[HSE06] c-Si, point defect C_i, charge -1, spin 1/2, about Cs symmetry, nucleus: Si with 4 Si at 2.36 to 2.44 Å, 5.72 Å from the atom with the most spin (remark: the isotropic part lacks core polarization): ²⁹Si principal hyperfine coupling constant (smallest in magnitude) = -70.0 MHz, ²⁹Si principal hyperfine coupling constant (intermediate in magnitude) = -70.4 MHz, silicon-29 hyperfine interaction along the principal axis of strongest coupling = -81.7 MHz